Computed values

Compound & Symmetry & Method & Magnetization M [Bohr magnetons per atom] \\
\hline
hexagonal U₂Pt₃Si & P6₃/mmc & DFT (PBE) & 0.71 \\